Simulation summary

At the RPBE level, a Si dangling bond (backed by three O) near the interface of SiO2 on Si(001) (3.1 Å into the amorphous SiO2 from interface 1, total charge 0, reaction: Si• + NH3 → Si-NH2 + H) (remark: one path at one site in one model; the bonds that change differ from those named; the products have a lower arrangement; not checked against measurements) shows an energy of the final state relative to the neutral dangling bond alone and NH3 in the gas of 0.37 eV.